## cubic BAs (F-43m), interstitial N, charge +1, no free-carrier scattering, 1e20 defects/cm³
HSE06 (partly with r2SCAN force constants) + T-matrix and Boltzmann transport results
remark: the same calculation in r2SCAN missed its lab check on dopants that give free carriers; from a small supercell, whose images affect the defect strongly; rough, as an atom is too loosely held to be harmonic
relative decrease in lattice thermal conductivity κL at 300 K: 91 %
excess thermal resistivity at 300 K: 6.2 m K/kW

## β-Si3N4, point defect Fe(i), charge state +1, 3 unpaired electrons, free-carrier scattering neglected, defect concentration 1 × 10²⁰ cm⁻³, directionally averaged
HSE06 (partly with r2SCAN force constants) + T-matrix and Boltzmann transport results
remark: the same calculation in r2SCAN missed its lab check on dopants that give free carriers; the defect's scattering is probably a little low; leaves out scattering by the defect's spin or reorientation; this method makes the pure crystal's conductivity far too high; a defect's relative effect may be much too large
relative decrease in lattice thermal conductivity κL at 300 K: 29 %

## Al1 As1, point defect Ta(Al), neutral defect with 2 unpaired electrons, concentration 1 × 10²⁰ cm⁻³
r2SCAN + T-matrix and Boltzmann transport results
remark: this method missed its lab check; leaves out scattering by the defect's spin or reorientation
relative decrease in lattice thermal conductivity κL at 300 K: 69 %
excess thermal resistivity at 300 K: 23 m K/kW

## Al1 N1, point defect H(N), q = -2, H relaxed off-site to a vacancy–interstitial-like geometry, no electron–phonon scattering, defect density 1e20 cm⁻³, isotropic average
r2SCAN + T-matrix and Boltzmann transport results
remark: this method missed its lab check on dopants that give free carriers; the defect's scattering is probably a little low; its structure depends on the supercell's size
relative decrease in lattice thermal conductivity κL at 300 K: 57 %
excess thermal resistivity at 300 K: 3.8 m K/kW

## sapphire (Al2O3), point defect Cl(O), +1 charge state, 1 × 10²⁰ defects per cm³, excluding scattering by free carriers, isotropic average
r2SCAN + T-matrix and Boltzmann transport results
remark: this method missed its lab check on dopants that give free carriers; the defect's scattering is probably a little low
relative decrease in lattice thermal conductivity κL at 300 K: 14 %
excess thermal resistivity at 300 K: 4.1 m K/kW

## corundum-type Ga2O3, point defect Si(Ga), +1 charge state, 1 × 10²⁰ defects per cm³, excluding scattering by free carriers, isotropic average
PBEsol (partly with r2SCAN force constants) + T-matrix and Boltzmann transport results
remark: the same calculation in r2SCAN missed its lab check on dopants that give free carriers; the defect's scattering is probably a little low
relative decrease in lattice thermal conductivity κL at 300 K: 5.2 %
excess thermal resistivity at 300 K: 3.6 m K/kW

## 4H-SiC, point defect Zn(i), 4H phase, 1 × 10^20 cm^-3 of defects with charge +2, ignoring scattering by free carriers, mean over crystal directions
r2SCAN + T-matrix and Boltzmann transport results
remark: this method missed its lab check on dopants that give free carriers; the defect's scattering is probably a little low
relative decrease in lattice thermal conductivity κL at 300 K: 60 %
excess thermal resistivity at 300 K: 3.4 m K/kW

## Ga1 In1 O4 Zn1 (#160), point defect Y(In), 1 × 10²⁰ neutral defects per cm³, ordered configuration, averaged over crystal directions
PBEsol (partly with r2SCAN force constants) + T-matrix and Boltzmann transport results
remark: the same calculation in r2SCAN missed its lab check; the real, disordered material conducts heat much less well; probably a little high, from the phonon mesh
relative decrease in lattice thermal conductivity κL at 300 K: 2.6 %
excess thermal resistivity at 300 K: 1.1 m K/kW

## C (#227), point defect F(i), 1E20 defects/cc, defect charge +1, free-carrier scattering off
PBEsol (partly with r2SCAN force constants) + T-matrix and Boltzmann transport results
remark: the same calculation in r2SCAN missed its lab check on dopants that give free carriers; from a small supercell, whose images affect the defect strongly; rough, as an atom is too loosely held to be harmonic
relative decrease in lattice thermal conductivity κL at 300 K: 60 %
excess thermal resistivity at 300 K: 0.64 m K/kW

## In1 P1, point defect Pt(In), 1E20 defects/cc, defect charge -1, free-carrier scattering off
HSE06 (partly with r2SCAN force constants) + T-matrix and Boltzmann transport results
remark: the same calculation in r2SCAN missed its lab check on dopants that give free carriers; the defect's scattering is probably a little low; rough, as its electronic state depends on the k-points; the force constants are rough
relative decrease in lattice thermal conductivity κL at 300 K: 71 %
excess thermal resistivity at 300 K: 34 m K/kW

## Si, point defect Te(Si), 1E20 defects/cc, defect charge +2, free-carrier scattering off
r2SCAN + T-matrix and Boltzmann transport results
remark: this method missed its lab check on dopants that give free carriers
relative decrease in lattice thermal conductivity κL at 300 K: 58 %
excess thermal resistivity at 300 K: 8.4 m K/kW

## zinc-blende GaAs (F-43m), Hf on Ga's site, charge +1, no free-carrier scattering, 1e20 defects/cm³
PBEsol (partly with r2SCAN force constants) + T-matrix and Boltzmann transport results
remark: the same calculation in r2SCAN missed its lab check on dopants that give free carriers; the defect's scattering is probably a little low; from a small supercell, whose images affect the defect strongly
relative decrease in lattice thermal conductivity κL at 300 K: 49 %
excess thermal resistivity at 300 K: 27 m K/kW